| Crystal | System | Method | Remark | Result |
|---|---|---|---|---|
| AlMe2Cl on the clean (0001) surface of titanium | coverage 0.84 per nm², intact | r2SCAN+rVV10 | the slab's magnetism is unchecked; the slab's magnetism is probably much exaggerated; at best metastable, as a reacted form is lower in r2SCAN+rVV10 | Δφ upon adsorption 0.38 eV; magnitude of the net Hirshfeld spin moment on the adsorbate 0.30 μB |
| Al(CH3) adsorbed on Al/Ni-terminated NiAl(110) precovered with 12.8 Al per nm² | 0.94 nm² cell | rev-vdW-DF2 | - | work function shift upon adsorption -0.03 eV; largest harmonic frequency of the adsorbed species 3014 1/cm |
| ring-C6 adsorbed on Al-terminated Al3Ta(110) | ring-C6: a ring of bare carbon atoms | rev-vdW-DF2 | - | change in work function due to adsorption of one adsorbate per 1.4 nm² -0.03 eV; largest harmonic frequency of the adsorbed species 1292 1/cm |
| Al(NMe2)3 adsorbed on bare RuAl(110) | coverage 1.00 per nm², intact | r2SCAN+rVV10 | - | Δφ upon adsorption -1.30 eV |
| Al(Me-amd)I adsorbed on Al-terminated θ-CuAl2(001) | Me-amd: N,N'-dimethylacetamidinate | rev-vdW-DF2 | - | change in work function due to adsorption of one adsorbate per 1.46 nm² 0.17 eV; largest harmonic frequency of the adsorbed species 3013 1/cm |
| single I atom bound to the Al/Sc-terminated Al3Sc(111) slab already bearing 12.1 N adatoms per nm² | 1.16 nm² cell | rev-vdW-DF2 | the surface itself rearranges; the layer has a lower arrangement that the search missed; may include a further rebuilding of the surface | work function shift upon adsorption -0.11 eV; largest harmonic frequency of the adsorbed species 118 1/cm |
| adsorbed Si2H6 on bare Ta(110) | coverage 0.81 per nm², reacted: split into Si2H2 (on Ta) and 4 × H (on Ta), 4 Si-H bonds opened | r2SCAN+rVV10 | - | Δφ upon adsorption -0.15 eV |
| AlEt3 adsorbed on bare Mo(110) | coverage 0.89 per nm², intact | r2SCAN+rVV10 | at best metastable, as a reacted form is lower in r2SCAN+rVV10 | Δφ upon adsorption -0.86 eV |